Computed values

Compound, Symmetry, Method, ⟨ωp⟩ [eV]
CsTa2RuTe2Se, P2_1/m, "r2SCAN, from the Fermi surface", 1.49
LiTa2N3, P6_3/mcm, "r2SCAN, from the Fermi surface", 2.23
InSb-IV, Cmcm, "r2SCAN+rVV10, from the Fermi surface", 6.04
Na7CN2, C2/m, "r2SCAN, from the Fermi surface", 3.88
TiNi2In2, P-3m1, "r2SCAN, from the Fermi surface", 2.33
Zr5BrCl3, P3m1, "r2SCAN, from the Fermi surface", 1.72
ordered W0.75Mo0.25, Fm-3m, "r2SCAN, from the Fermi surface", 7.18
TiNiPt2, P4/mmm, "r2SCAN, from the Fermi surface", 2.57